With PBE, we obtain for the chalcopyrite lithium indium telluride(110) surface [I-42d, No. 122] (thickness t = 11.5 Å) a surface energy of 0.28 J/m^2.
Calculations on the KScO2(11-20) surface [R-3m, No. 166] (thickness t = 7.9 Å) with PBEsol (remark: doubtful: it includes the strain energy of another functional's geometry) yield a surface energy of 1.20 J/m^2.